First-principles data

one H substituting for O in amorphous In-Ga-Zn oxide (In:Ga:Zn = 4:2:3) by HSE06 (remark: a learned potential made the glass; not checked against measurements; leaves out levels buried in the valence band; some of its traps are shallow in r2SCAN, and may ionise in a larger cell) -> SD over sites of the filled KS defect level, q = -1 0.31 eV
(0001)-oriented Ru with a (2×2) superstructure of hcp-bound O (one O per four surface Ru atoms), reaction RuO4 → RuO3* + O*, A = 1.01 nm², P = 10 Pa by transition-state theory on r²SCAN+rVV10 (remark: this method missed its lab check on sticking probabilities; a lower, reacted state exists; the product can fall back, so it assumes a further step that takes 1 s) -> log10 of the net rate per site in s⁻¹ at 150 °C, for this reaction in the absence of competing ones -0.8, log10 of the net rate per site in s⁻¹ at 250 °C, for this reaction in the absence of competing ones -0.6, log10 of the net rate per site in s⁻¹ at 350 °C, for this reaction in the absence of competing ones -0.5, log10 of the net rate per site in s⁻¹ at 450 °C, for this reaction in the absence of competing ones -0.4
SiCl adsorbed on Si-terminated tetragonal WSi2(112), 1.24 nm² of surface per periodic cell by RPBE//rev-vdW-DF2 (remark: not checked against measurements; the surface itself rearranges; may be far too high, as forms that rebuild the surface were set aside) -> integral formation energy per adsorbate at 4.8 nm⁻² coverage, vs. SiH4(g), HCl(g) and H2(g) -0.78 eV
butanal adsorbed on Si0.5Ge0.5(100)-(2×1), with one H on each dimer atom, 0.82 intact molecules per nm² by ωB97M-V//r²SCAN+rVV10 (remark: not checked against measurements; one random arrangement of the alloy; at best metastable, as a reacted form is lower in r2SCAN+rVV10) -> energy of adsorption, negative when adsorption is favorable -0.48 eV
a-SiO2 (4.1 OH/nm²), (1,3-cyclohexadiene)(p-cymene)ruthenium adsorbed on a full inhibitor layer of (dimethylamino)trimethylsilane (bound by SiMe3(NMe2) + H* → SiC3H9* + C2H7N; 2.8 per nm²), less one molecule per cell,, cell footprint 1.45 nm² by transition-state theory on HSE06-D3(BJ)//r²SCAN+rVV10 (remark: not checked against measurements; one patch of a glass that a learned potential made; the slab has a lower form; with estimated vibrations) -> activation energy of non-dissociative desorption at 250 °C (Arrhenius) 0.85 eV, log10 of the rate coefficient for molecular desorption in s⁻¹ at 150 °C 8.8, log10 of the rate coefficient for molecular desorption in s⁻¹ at 250 °C 10.8, log10 of the rate coefficient for molecular desorption in s⁻¹ at 350 °C 12.1
the gas-phase reaction Ni(CO)3(N2) → Ni(CO)3 + N2 by a collision-limit estimate on CCSD(T)//PBE0-D3(BJ) (remark: not checked against measurements) -> log10 k_∞ (s⁻¹), upper bound, 200 °C 12.5
Al3YN4 [Cm], B on the N site, chemically ordered alloy, host site 2a with 2 Al/2 Y coordination, d_avg = 1.99 Å, Δμ = 0 relative to the pure elements by HSE06 (remark: not checked against measurements) -> formation energy ΔE_f with the Fermi level at the center of the bandgap 3.26 eV, ground-state defect charge for E_F − E_V = E_g/2 2 e, E_form at the VBM (q = +4) -2.35 eV, E_form at the VBM (q = +2) -0.48 eV, E_form at the VBM (q = +1) 1.87 eV, E_form at the VBM (q = 0) 4.41 eV
interstitial O in the subsurface of Si-terminated C54-TiSi2(111), axes a < b < c, the most weakly bound atom of an adsorbed layer of 10.3 O atoms/nm² (7 per cell), with the others left on the surface, most stable site 2.15 to 4.3 Å deep by BEEF-vdW on rescaled rev-vdW-DF2 geometries (remark: the same calculation in rev-vdW-DF2 missed its lab check on pure metals; the clean surface is partly reconstructed; reference state: metastable, as a structure with one of the layer's atoms under the surface lies lower) -> E − E(O on surface) 2.45 eV
B-doped wurtzite AlN with B on 4.17% of cation sites, (0001) growth plane, +2% biaxial strain, one quasi-random Al46B2N48 simulation cell, free of domain walls by PBEsol (remark: not checked against measurements) -> piezoelectric coefficient e33 2.00 C/m2, piezoelectric coefficient e31 -0.52 C/m2, piezoelectric coefficient e15 -0.16 C/m2, e31,f -1.23 C/m2
H-covered In0.25Ga0.75N(0001), reaction Mg(C5H5)2(g) + H* → MgC5H5* + C5H6(g) (exchange with a surface group; the molecule's C atom bonds to the surface group's H atom, and the rest of the molecule stays on the surface) at a surface Ga atom, H on three top atoms in four, 1.11 nm² cell by transition-state theory on rev-vdW-DF2//r²SCAN+rVV10 (remark: not checked against measurements; one random arrangement of the alloy; the products lie above the transition state) -> base-10 logarithm of the rate constant (s⁻¹) at 700 °C, with an intermediate as the initial state 7.8, base-10 logarithm of the rate constant (s⁻¹) at 900 °C, with an intermediate as the initial state 8.8, base-10 logarithm of the rate constant (s⁻¹) at 1100 °C, with an intermediate as the initial state 9.4
vapor-phase ligand metathesis of YCl3 with Si2H6 giving YHCl2 and SiH3SiH2Cl by ωB97M-V//ωB97X-D3(BJ) (remark: not checked against measurements) -> reaction enthalpy ΔH_r (298 K) 142.3 kJ/mol, Gibbs free energy of reaction at 100 °C and 1 bar 131.4 kJ/mol, Gibbs free energy of reaction at 200 °C and 1 bar 128.2 kJ/mol, Gibbs free energy of reaction at 300 °C and 1 bar 124.8 kJ/mol, Gibbs free energy of reaction at 400 °C and 1 bar 121.3 kJ/mol
short-circuited W(110)/Hf0.5Zr0.5O2(001)/W(110) capacitor with a polar Pca2_1 film, 8 cation planes thick, ordered alloy, bcc W strained to fit the film, abrupt single-domain model, polarization counted from cubic fluorite, with W in place of all the outermost cations and 1 O added for each outermost cation at its top interface, at the top electrode by PBEsol on r²SCAN+rVV10 geometries (remark: the same calculation in r2SCAN+rVV10 missed its lab check; includes any change in the interface's bonding) -> ΔΦ_B for electrons (P away from electrode − P toward electrode) 0.83 eV
Ge(100)-(2×1):H with one H per dimer atom, etch step (*Ge)2(*GeH)GeH + H2O(g) + H2O(g) → (*Ge)2GeH(OH) + *GeH2 + H2O(g) (H2O breaking the Ge-Ge dimer bond, with a second H2O as the proton's relay), computational cell spanning 1.28 nm² in the surface plane by r²SCAN+rVV10 (remark: its k-points omit Γ, so the gap may be too wide) -> theoretical electronic gap of the starting thin slab model, counting surface states 1.38 eV, theoretical gap between the highest occupied and lowest unoccupied levels of the thin slab, surface states included, after the step and loss of any gaseous product 1.49 eV
monoclinic HfO2 [P21/c], In on Hf's site next to a vacancy of O, charge +1, on the O site with 3 Hf at 2.04 to 2.14 Å, atom: In with 6 O at 2.09 to 2.27 Å, part of the defect by r²SCAN ΔSCF (remark: such values missed their lab check, which had only other elements) -> In 3d binding energy minus that of indium substituting for hafnium in charge state -1 0.83 eV, initial-state In 3d binding-energy shift with respect to the In_Hf defect with charge -1 0.89 eV, final-state relaxation contribution to the In 3d BE shift (reference: In on the Hf sublattice at charge -1) -0.06 eV
amorphous indium gallium zinc oxide with an atomic ratio of In:Ga:Zn = 2:2:1, O atom (bonded to 1 In, 1 Ga and 1 Zn at 1.83 to 2.09 Å), defect-free, melt-quenched sample 3 by r2SCAN (remark: such values missed their lab check; a learned potential made the glass) -> ¹⁷O quadrupolar coupling constant C_Q 5.73 MHz, η_Q 0.50
4H-SiC [P63mc], F on C's site, on the 2b site with 4 Si neighbours at a mean 1.88 Å by DD-RSH-CAM (remark: a charge may not be stable) -> (3+/2+) CTL above the VBM 1.26 eV, (3+/2+) CTL below the CBM 2.07 eV, (2+/+) CTL above the VBM 1.27 eV, (2+/+) CTL below the CBM 2.07 eV